We ran HSE06 on r²SCAN geometries on an O vacancy (charge +1) in low-density a-InGaZnO₄ (ρ = 5.24 g/cm³) (remark: not checked against measurements; a learned potential made the glass; such forms are almost never the stable ones; some sites may ionize in a larger cell; some sites aren't minima in HSE06) and found that its mean overall electron spin resonance rms line width due to In, Ga and H hyperfine structure across 34 sites is 195.1 mT, its SD of the complete ESR hyperfine pattern from In, Ga and H (minimum of 34 sites) is 42.2 mT, its maximum standard deviation of the full EPR spectrum due to In, Ga and H hyperfine coupling among 34 sites is 609.4 mT and its standard deviation (1σ) across 34 sites of the overall rms ESR linewidth from In, Ga and H hyperfine coupling is 174.8 mT.
We ran r²SCAN+rVV10 on a slab model of the orthorhombic Pca21 HfO₂ (101) surface (free-standing, 8 cation layers) (spontaneous polarization along c, positive termination gains 2 F⁻ and negative termination has 2 O swapped for F, both per 36 Å²) (remark: not checked against measurements; it may have no barrier to the lower form; only metastable) and found that its vacuum level (VL) offset of the +P face with respect to the −P face is 0.46 eV and its ionisation potential shift relative to the clean slab (measured from the bulk valence band maximum, averaged over the two faces) is 0.38 eV.
We ran RPBE ΔSCF on r²SCAN+rVV10 geometries on an N atom (in C2H6N; bonded to 2 C, and to 2 Mo of the surface) of the adsorbed product of the step Ta(NMe2)5 → Ta(NMe2)4* + NMe2* on bare Mo(110) slab (adsorbate coverage of 0.89 per nm²) (remark: not checked against measurements; the product may have lower forms) and found that its N 1s core-level shift (CLS) referenced to the average of the distinct N sites bonded to 2 C and Ta in a free Ta(NMe2)5 molecule, with the adsorbate-free substrate's work function added is 0.27 eV.
When an ordered monolayer of the aminosilane C16H37NSi (O-H* + R-SiMe2(NMe2) → O-SiMe2R* + HNMe2, R = dodecyl) on (0001)-oriented alpha-quartz SiO₂ substrate with 9.7 geminal surface hydroxyls per nm² (molecular coverage 3.25 nm⁻², 2 per periodic cell) is calculated with rev-vdW-DF2 (remark: this kind of calculation missed its lab check; such changes were mostly too negative), the work function change upon coating (vacuum level shift, no band bending) is -1.35 eV.
When wurtzite ZnO with Na on 4.17% of the cation sites and Ga on 4.17% of the cation sites (stress-free, one quasi-random Zn44Na2Ga2O48 cell) is calculated with r²SCAN+rVV10, the mean Bader net atomic charge on zinc is 1.29 e, the mean Bader net atomic charge on sodium is 0.85 e, the mean Bader net atomic charge on gallium is 1.91 e and the mean Bader net atomic charge on oxygen is -1.30 e.
When an atomic C adlayer on the Si/Ti-terminated C54-TiSi₂(131) surface (a < b < c) (simulation cell of 1.11 nm² in the surface plane) is calculated with RPBE//rev-vdW-DF2 (remark: not checked against measurements; the surface itself rearranges; lies above a mixture of thinner and denser layers in rev-vdW-DF2; may be far too high, as forms that rebuild the surface were set aside), the mean formation energy per adsorbate at 9.0 per nm², against CH₄(g) and H₂(g) is 2.34 eV.
When the reaction Ru(cymene)* + O* → Ru(cyclo[C(CH(CH2)(CH3))CHCHC(CH3)CHCH])* + OH* on Ru(10-15) (cymene: p-cymene) is calculated with r²SCAN+rVV10//rev-vdW-DF2 (remark: this method puts whole depositions too far uphill), the ΔE of reaction with adsorbates at infinite separation is 0.04 eV.
When the band of the rock of SiH2 bonded to Cl and Si (mixed with the motion of the slab's own bonds; one mode per cell) at the reacting site after the step SiH2Cl2(g) → SiH2Cl* + Cl* (at an adatom and the nearest rest atom (bare Si and bare Si)) on clean Si(111)-2×2 with adatoms (lateral cell size 1.5 nm²) is calculated with rev-vdW-DF2 (remark: not checked against measurements; the product may have lower forms), the IR intensity per cell from the dynamic dipole normal to the surface is 0.0 km/mol.